First-principles data

At the PBEsol+DMFT level, AlB2-type molybdenum diboride shows a largest lasting moment of a d shell in the paramagnet of 0.148 μB, a largest instantaneous moment of a d shell of 1.746 μB and a mass enhancement of the quasiparticles of 1.132.
According to PBEsol+DMFT, CoGe2V (space group #129) has a largest lasting moment of a d shell in the paramagnet of 0.435 μB, a largest instantaneous moment of a d shell of 1.945 μB and a mass enhancement of the quasiparticles of 1.435.
At the PBEsol+DMFT level, GdRh3C (space group Pm-3m) shows a largest lasting moment of a d shell in the paramagnet of 0.029 μB, a largest instantaneous moment of a d shell of 1.242 μB and a mass enhancement of the quasiparticles of 1.105.
At the PBEsol+DMFT level, MnSSe (space group #156) (3 + 3 superlattice) shows a largest lasting moment of a d shell in the paramagnet of 3.017 μB and a largest instantaneous moment of a d shell of 3.272 μB.
According to PBEsol+DMFT, GePrTi (space group #129) has a largest lasting moment of a d shell in the paramagnet of 0.354 μB, a largest instantaneous moment of a d shell of 1.651 μB and a mass enhancement of the quasiparticles of 1.203.
At the PBEsol+DMFT level, As2MoNi (space group #194) shows a largest lasting moment of a d shell in the paramagnet of 0.083 μB, a largest instantaneous moment of a d shell of 1.761 μB and a mass enhancement of the quasiparticles of 1.164.
According to PBEsol+DMFT, C4CrHfTi2 (space group #8) has a largest lasting moment of a d shell in the paramagnet of 0.966 μB, a largest instantaneous moment of a d shell of 2.097 μB and a mass enhancement of the quasiparticles of 1.839.
According to PBEsol+DMFT, CuGaTi4Zn6 (space group #10) (1 + 1 superlattice) has a largest lasting moment of a d shell in the paramagnet of 0.715 μB, a largest instantaneous moment of a d shell of 1.825 μB and a mass enhancement of the quasiparticles of 1.572.
According to PBEsol+DMFT, A15 Mo3Si (space group Pm-3n) has a largest lasting moment of a d shell in the paramagnet of 0.038 μB, a largest instantaneous moment of a d shell of 1.740 μB and a mass enhancement of the quasiparticles of 1.093.
According to PBEsol+DMFT, CoGeMn (space group #194) has a largest lasting moment of a d shell in the paramagnet of 2.752 μB and a largest instantaneous moment of a d shell of 3.095 μB.
At the PBEsol+DMFT level, Au2NiRu (space group #99) shows a largest lasting moment of a d shell in the paramagnet of 0.373 μB, a largest instantaneous moment of a d shell of 1.609 μB and a mass enhancement of the quasiparticles of 1.465.
At the PBEsol+DMFT level, Fe2KSe2 (space group I4/mmm) shows a largest lasting moment of a d shell in the paramagnet of 2.624 μB and a largest instantaneous moment of a d shell of 2.821 μB.
According to PBEsol+DMFT, AuCuNi4 (space group #164) (2 + 2 superlattice) has a largest lasting moment of a d shell in the paramagnet of 0.367 μB, a largest instantaneous moment of a d shell of 1.028 μB and a mass enhancement of the quasiparticles of 2.486.
According to PBEsol+DMFT, Ni2Se6Te (space group #162) has a largest lasting moment of a d shell in the paramagnet of 0.162 μB, a largest instantaneous moment of a d shell of 1.088 μB and a mass enhancement of the quasiparticles of 1.196.
According to PBEsol+DMFT, SiTi2 (space group #129) has a largest lasting moment of a d shell in the paramagnet of 0.237 μB, a largest instantaneous moment of a d shell of 1.662 μB and a mass enhancement of the quasiparticles of 1.251.
According to PBEsol+DMFT, Rb2MnBr4 (space group I4/mmm) (remark: not the ground state) has a largest lasting moment of a d shell in the paramagnet of 4.840 μB and a largest instantaneous moment of a d shell of 4.856 μB.